DFT results

Within r2SCAN, TiO₂-II (applied [001]–[100] shear of +5.4%) is found to have an energy relative to the unstrained structure of 12.20 meV atom⁻¹ and a shearing stress of 7.050 GPa.
Within WC, Ga₂AlN₃ [I4̄m2] (uniaxially strained by +1.6% along [110]) is found to have an energy relative to the unstrained structure of 1.563 meV atom⁻¹ and a stress along the uniaxial loading direction (positive for tension) of 2.848 GPa.
Ga4P3As [P3m1] (+1% biaxial strain in the (11-20) plane, other dimensions held) was studied in PBEsol, where its energy relative to the unstrained structure equals 2.532 meV atom⁻¹ and its ⟨σ_∥⟩ (tension positive) equals 1.918 GPa.
Cd₃Hg₂Se₅ [R3m] (+1% biaxial strain in (101̄0), no Poisson relaxation) was studied in PET-OMat-S (machine-learned potential), where its energy relative to the unstrained structure equals 1.821 meV atom⁻¹ and its ⟨σ_∥⟩ (tension positive) equals 0.935 GPa.
YSc2AlN4 [Cmmm] (+1.2% biaxial strain in the (010) plane) was studied in PET-OMat-S (machine-learned potential), where its energy relative to the unstrained structure equals 3.045 meV atom⁻¹ and its ⟨σ_∥⟩ (tension positive) equals 3.364 GPa.
Within r²SCAN+rVV10, SrPb₂O₂I₂ [C2/m] ((001) biaxial strain, ε = +1%) is found to have an energy relative to the unstrained structure of 1.146 meV atom⁻¹ and a ⟨σ_∥⟩ (tension positive) of 0.663 GPa.
Within PBEsol, MgIn₂Se₄ [I4̄2m] (+1.6% biaxial strain in (110), no Poisson relaxation) is found to have an energy relative to the unstrained structure of 3.163 meV atom⁻¹ and a ⟨σ_∥⟩ (tension positive) of 1.099 GPa.
Zn₂Cd₃SSe₄ [Imm2] ((001) biaxial strain, ε = +1.5%) was studied in vdW-DF2, where its energy relative to the unstrained structure equals 1.855 meV atom⁻¹ and its ⟨σ_∥⟩ (tension positive) equals 0.616 GPa.
Zr₂PbGeS₆Se₂ [Cm] ((100) biaxial strain, ε = +1%) was studied in PET-MAD-S 1.6+D3(BJ) (machine-learned potential), where its energy relative to the unstrained structure equals 1.173 meV atom⁻¹ and its ⟨σ_∥⟩ (tension positive) equals 0.759 GPa.
YGaN₂ [P4̄m2] (uniaxially strained by -0.5% along [100]) was studied in LDA, where its energy relative to the unstrained structure equals 0.202 meV atom⁻¹ and its stress along the uniaxial loading direction (positive for tension) equals -0.754 GPa.
Al₆PAs₅ [C222] ((001) biaxial strain, ε = +0.75%) was studied in OFR2, where its energy relative to the unstrained structure equals 0.816 meV atom⁻¹ and its ⟨σ_∥⟩ (tension positive) equals 0.855 GPa.
Within r2SCAN, NaY₂AgSe₄ [P2/m] (-3% axial strain along [010] at fixed cross-section) is found to have an energy relative to the unstrained structure of 7.747 meV atom⁻¹ and a stress along the uniaxial loading direction (positive for tension) of -3.437 GPa.